Computed values

According to GGA-PBE, SnLiKN2 [P-4m2, No. 115] has a mean electron mass of 0.20 electron masses.
According to SCAN, PdPtNa4F12 [R-3m, No. 166] (remark: doubtful) has a hole mass (harmonic mean over directions) of 7.180 m_e.